crystal  space group  case  theory  remark  ΔHf [eV/atom]
rhombohedral NiGaSi₂O₆  R3, no. 146  R3 ordering, 50% unlike pairs  GGA-PBEsol  doubtful  -1.96
PtCoNi4  Pmmm  -  SCAN+rVV10  doubtful: it includes the strain energy of another functional's geometry  -0.07
trigonal Ga₄TeSe₂S  P3m1, no. 156  -  SevenNet-l3i5+D3(BJ) (machine-learned potential)  -  -0.51
tetragonal CdSn₂S₃  I4/mmm, no. 139  -  HSE  doubtful: it includes the strain energy of another functional's geometry  -0.42
triclinic HgGe₂O₅  P1̄, no. 2  -  BLYP+D3(BJ)  doubtful: it includes the strain energy of another functional's geometry  -1.29
monoclinic HfSn₂S₂Se₄  Cm, no. 8  -  PET-OMat-S+D3(BJ) (machine-learned potential)  -  -0.75
trigonal HfPt₂Se₃Te₃  P3m1, no. 156  -  HSE06+D3(BJ)  -  -0.63
PbSn2Zn2Te5  I4mm  -  r²SCAN  -  -0.24
cubic Fr₂AgF₆  Fm3̄m, no. 225  -  GGA-PBEsol  -  -1.81
orthorhombic La₂Cd₂Ge  Cmcm, no. 63  -  GGA-PBEsol  -  -0.49
monoclinic Sb₂STe₂  P2/m, no. 10  -  r²SCAN+D3(BJ)  -  -0.16
orthorhombic V₂S₅  Pmmn, no. 59  -  rev-vdW-DF2  -  -0.63
tetragonal HfNi₂Al₅  I4/mmm, no. 139  -  HSE  -  -0.63
rhombohedral SrZnC₂O₆  R3̄, no. 148  -  HSE  -  -1.94
rhombohedral YInSTe  R3̄m, no. 166  -  PET-OMAD-S (machine-learned potential)  doubtful: it includes the strain energy of another functional's geometry  -1.22
trigonal Ta₃Co₇RuAl  P3m1, no. 156  -  HSE  -  -0.18
tetragonal Sc₂Ni₄AlSi₃  P4̄m2, no. 115  -  r²SCAN  -  -0.79
rhombohedral Ga₄Al₃NAs₆  R3m, no. 160  -  r²SCAN  -  -0.40
tetragonal Ca₂CoPtN  P4/mmm, no. 123  -  r²SCAN  -  -0.72
triclinic BeAg₂GeTe₃S  P1, no. 1  -  r²SCAN  -  -0.26
tetragonal Y₂NbVO₈  I4̄m2, no. 119  -  r²SCAN  -  -3.37
orthorhombic PdCu₂Si  Amm2, no. 38  -  GGA-PBEsol  -  -0.26
rhombohedral Hf₅Ga₂C₃  R3̄m, no. 166  -  GGA-PBEsol  -  -0.89
monoclinic SrCa₂PbTe₄  P2/m, no. 10  -  HSE  -  -1.51